According to PBEsol on HSE06 geometries, Nb replacing Si in 4H-silicon carbide (4H polytype, charge -1, spin 1, on the quasi-cubic site of Si, about C3v symmetry, nucleus: Nb with 5 C at 2.08 to 2.78 Å, part of the defect and with the most spin) (remark: transition-metal guests' couplings missed their lab check; the orbital term is left out, and may be large) has an axial part (A∥ − A_iso)/2 of the niobium-93 hyperfine tensor of 19.2 MHz.